crystal & symmetry & case & method & remark & result \\
\hline
Ta$_{3}$Zn$_{2}$N (001) & #213 & thickness t = 6.9 Å & HSE06 & - & calculated bandgap energy 0.0 eV \\
La$_{3}$YBi$_{2}$Sb$_{2}$ & #65 & - & PBEsol & - & average DOS within approximately ±0.4 eV of the Fermi level 0.197 states/eV per atom; formation energy referenced to the Cmmm phases of La$_{3}$YSb$_{4}$ and La$_{3}$YBi$_{4}$ 5.433 meV atom⁻¹ \\
HgTeCl & #2 & ultrathin sheet, 3L & LDA & - & directional harmonic mean hole mass ⟨1/m$_{h}$*⟩⁻¹ 0.266 m_0 \\
Zn2SnAs3 & Cc & (010) surface, 6.1 Å film & HISS & doubtful: it includes the strain energy of another functional's geometry & surface energy γ 0.8 J m-2 \\